When a neutral Cu interstitial (Cu_i) in HgAg2SiSe2Te2 (space group #5) (supercell size: 32 atoms, reference: pure elements) is calculated with HSE06 (remark: doubtful: it includes the strain energy of another functional's geometry), the E_f is 1.10 eV. When the (11-20) surface of SrNiTeO6 (space group P312) (7.5 Å film) is calculated with PBEsol+DMFT, the largest screened d-shell local moment in the paramagnetic phase is 0.035 μB and the max. instantaneous d moment is 1.194 μB. When GaInSSe (space group #31) is calculated with HISS, the computed smallest direct gap is 2.639 eV. When a neutral Ru vacancy (V_Ru) in Al3Cu2Ru (space group #123) (supercell size: 24 atoms, reference: pure elements) is calculated with HSE06 (remark: doubtful: it includes the strain energy of another functional's geometry), the E_f is 2.75 eV. When Ni2SrGe (space group #166) is calculated with r²SCAN, the enthalpy of formation is -0.42 eV per atom. When a (110) slab of B2 AlY (7.6 Å thick film) is calculated with PBEsol, the E_vac − E_F is 3.72 eV. We ran PBEsol on the (001) surface of Ir4InSe8 (space group F-43m) (10.6 Å film) and found that its E_vac − E_F is 5.10 eV. We ran PBEsol on a (001) slab of CuRhCa3 (space group #59) (12.9 Å thick film) and found that its computed band gap is 0.00 eV. We ran r²SCAN on a (100) slab of Mn2CaNP (space group #63) (7.1 Å thick film) and found that its average DOS within approximately ±0.2 eV of the Fermi level is 0.438 states/eV per atom and its largest local magnetic moment (spin contribution) is 3.001 μB. We ran HSE06 on a (10-11) slab of calcium titanium trioxide (space group #148) (8.7 Å thick film) and found that its ionisation energy is 5.83 eV. When a slab cut parallel to the (010) plane of AlNiPt2Co2 (thickness t ≈ 7 Å (ordered-cell indices), Fe substitution at the outermost Al sites) is calculated with HISS, the average DOS within approximately ±0.2 eV of the Fermi level is 0.249 states/eV per atom, the near-E_F spin polarization is -5.09 % and the largest local magnetic moment (spin contribution) is 3.484 μB. We ran PBEsol on a slab cut parallel to the (11-20) plane of Al2Pt4YMg (thickness ≈ 9 Å, indices referred to the ordered cell) and found that its E_vac − E_F is 4.43 eV. We ran HSE06 on a (100) slab of Sn2Si3C2Ge3 (space group #119) (5.6 Å thick film) (remark: doubtful: the cells may differ in a second way, such as a distortion that only some of them made, so their differences needn't come from the stated change) and found that its E_vac − E_F is 4.88 eV. We ran r²SCAN on a (101) slab of Al2BaGe2 (space group #139) (8.1 Å thick film) and found that its E_vac − E_F is 3.95 eV. When P at the O position (P_O) (next to 2 Ni) in Ni2Y2O7 (space group #227) (substituted fraction x = 1/28) is calculated with HSE06, the computed largest gap near E_F is 1.014 eV, the computed HOMO-LUMO gap is 1.014 eV, the total magnetization of the cell is 5 μB and the largest local magnetic moment (spin contribution) is 0.997 μB. When PtPd3Ni4 (space group I4/mmm) is calculated with WC, the average DOS within approximately ±0.2 eV of the Fermi level is 1.593 states/eV per atom, the near-E_F spin polarization is -68.93 % and the largest local magnetic moment (spin contribution) is 0.783 μB. We ran TPSS on a (100) slab of AlIn2PAs2 (space group #119) (8.3 Å thick film) and found that its ionisation energy is 5.12 eV. When CeNi2Al3 (space group P6/mmm) is calculated with WC, the average DOS within approximately ±0.4 eV of the Fermi level is 1.456 states/eV per atom. When Al3FeZr2 (space group #166) is calculated with r²SCAN, the a is 5.277 Å and the c lattice constant is 12.68 Å. When TaZnNO2 (space group #140) is calculated with r²SCAN, the mean atomic volume is 11.4 Å^3/atom. We ran PBEsol on LaZn3In (space group C2/m) and found that its a is 6.170 Å, its b lattice parameter is 10.74 Å and its c lattice constant is 6.153 Å. When Na2K3RbAs2 (space group #156) is calculated with HSE06, the a is 5.362 Å, the c lattice constant is 10.80 Å, the mass per unit volume is 2.461 g/cm^3, the nearest-neighbor distance averaged over all atoms is 3.304 Å and the shortest interatomic contact is 3.096 Å. When As at the Si position (As_Si) in AuTi4SiN2 (space group #187) (substituted fraction x = 1/4) is calculated with r²SCAN, the a is 3.033 Å, the c lattice constant is 12.98 Å, the average distance from the dopant site to its 12 nearest neighbors is 2.835 Å and the change in average atomic volume is 0.560 %. When Se at the N position (Se_N) (next to 4 Hf, 1 Nb and 1 Zr) in NbZr3HfN5 (space group #107) (substituted fraction x = 1/25) is calculated with HSE06, the average DOS within approximately ±0.4 eV of the Fermi level is 0.265 states/eV per atom. We ran r²SCAN on IrNa2O4 (space group #12) and found that its a is 10.34 Å, its b lattice parameter is 3.086 Å, its c lattice constant is 6.062 Å, its mass per unit volume is 6.028 g/cm^3, its nearest-neighbor distance averaged over all atoms is 2.039 Å and its β (conventional cell) is 120.6 degrees. We ran r²SCAN on Re substituting for W in ZnWO4 (space group P2/c) (1 in 4) and found that its computed largest gap near E_F is 2.171 eV and its computed HOMO-LUMO gap is 0.375 eV. When 4H-germanium is calculated with LDA (remark: doubtful: the k-points may have missed a band edge, or a crossing of bands), the computed HOMO-LUMO gap is 0.074 eV. We ran HSE06 on a (110) slab of Ir4Mg (space group #87) (12.9 Å thick film) and found that its computed band gap is 0.00 eV. We ran SevenNet-l3i5 (machine-learned potential) on SnGa3Pd2Sc6 (space group #107) and found that its highest zone-center phonon frequency of the computed cell is 220.9 cm^-1 and its energy relative to the composition-weighted average of Sc3PdGa2 and Sc3PdSn2 in their P4/mmm forms is 0.569 meV/atom. We ran HSE06 on a neutral F interstitial (F_i) in PdRb2F5 (space group #123) (supercell of 32 atoms) and found that its average DOS within approximately ±0.4 eV of the Fermi level is 0.082 states/eV per atom. When Ni substituting for Al (site 2 of 3) in GaAl5P6 (space group R3) (1 in 20) is calculated with DD-RSH-CAM (remark: doubtful), the computed largest gap near E_F is 1.685 eV and the computed HOMO-LUMO gap is 0.418 eV. When Te3SeO8 (space group Pm) is calculated with GW (G₀W₀@r2SCAN), the 50th-percentile optical transition energy is 8.185 eV.